Simulation summary

| Compound | Space group | Functional | Result |
|---|---|---|---|
| TaPt2Zn | P4/mmm | r²SCAN | shear modulus 97.6 GPa; Young's modulus 255 GPa; Poisson ratio 0.31; density 17.4 g/cm³; hydrostatic bulk modulus 220 GPa; universal anisotropy index 0.49 |
| MnTi(BO3)2 | R-3 | GW (G0W0@r2SCAN) | computed band gap 3.50 eV |
| KGdW2O8 | C2/c | r²SCAN | site moments (Gd) 6.88 μB |
| double perovskite Sr2YRuO6 | - | r²SCAN | mean Bader basin volume (Sr) 16.5 Å³; mean Bader basin volume (Y) 11.8 Å³; mean Bader basin volume (Ru) 9.7 Å³; mean Bader basin volume (O) 13.7 Å³ |
| Zr2MoSi2 | P4/mbm | r²SCAN | volume 17.1 Å³ per atom |
| Sc2ZrGa6 | P6/mmm | r²SCAN | interband ε2 (0.5 eV) 32; interband ε2 (0.75 eV) 36; interband ε2 (1 eV) 30; interband ε2 (1.25 eV) 25; interband ε2 (1.5 eV) 23; interband ε2 (2 eV) 20 |
| ScFeRuP2 | I-4m2 | r²SCAN | reflectance (450 nm) 45 %; reflectance (550 nm) 42 %; reflectance (633 nm) 42 %; reflectance (650 nm) 45 % |
| Zr2IrPd | P21/m | r²SCAN | interband ε2 (0.5 eV) 65; interband ε2 (0.75 eV) 45; interband ε2 (1 eV) 35; interband ε2 (1.25 eV) 30; interband ε2 (1.5 eV) 24; interband ε2 (2 eV) 19 |
| MgGa2S4 | P-42m | r²SCAN | mean Bader charge (Mg) 1.68 e; mean Bader charge (Ga) 1.33 e; mean Bader charge (S) -1.08 e |
| Rb2AuF5 | P4/mmm | r2SCAN shifted to the HSE06 gap | refractive index at 589 nm (across c) 1.57; refractive index at 589 nm (along c) 1.45 |
| Gd4Mo4O11 | Pbam | HSE | computed least direct gap 1.19 eV |
| Au2AgIn | Fm-3m | r²SCAN | colour CIELAB (L*) 86; colour CIELAB (a*) 2; colour CIELAB (b*) -4; colour CIELAB (C*) 5 |
| AgSc5S8 | F-43m | r²SCAN | shear modulus 23.3 GPa; Young's modulus 63.5 GPa; Poisson ratio 0.36; density 3.17 g/cm³; hydrostatic bulk modulus 76.0 GPa; universal anisotropy index 0.48 |
| Bi2MgTe4 | R-3m | HSE | computed band gap 1.18 eV |
| Sr2NiPt3Sb4 | P-4m2 | r²SCAN | states at the Fermi level 0.55 per eV per atom |
| YBiMg2O6 | R3 | r²SCAN | volume 12.2 Å³ per atom |